Computed values

compound & symmetry & case & functional & cutoff frequency for 50% of the phonon heat transport [cm⁻¹] & cutoff frequency for 90% of the phonon heat transport [cm⁻¹] \\
\hline
Ca$_{4}$CeN$_{4}$ & C2/m, No. 12 & evaluated at temperature T = 300 K & r2SCAN meta-GGA & 62 & 204 \\
orthorhombic dysprosium manganite & - & evaluated at temperature T = 300 K & r2SCAN+U & 63 & 346 \\
Ga$_{2}$SiTe & I$\bar{4}$2d, No. 122 & evaluated at temperature T = 600 K & r2SCAN+rVV10 & 41 & 102 \\
Mn$_{5}$SnO$_{12}$ & C2/m, No. 12 & evaluated at temperature T = 300 K & r2SCAN+U+rVV10 & 151 & 303 \\